Ti4Ru (R-3m, #166), (10-10) surface, 6.4 Å slab; HSE06 (remark: doubtful: it includes the strain energy of another functional's geometry); specific surface energy: 2.60 J m⁻²
Rb2ScAgF6 (R-3, #148); LDA; atomic volume: 15.6 Å^3/atom
L12 Fe3Pt (Pm-3m), Zn substituting for Pt, 11.1% Zn; PBEsol; density of electronic states g(E) within roughly 0.4 eV on either side of the Fermi level: 1.207 states/eV per atom; spin polarisation near the Fermi level: -25.26 %; total magnetization of the cell: 71.22 μB; maximum local spin moment: 2.612 μB
GaAl3N3Sb (P3m1); rVV10; density of electronic states g(E) within roughly 0.2 eV on either side of the Fermi level: 0.138 states/eV per atom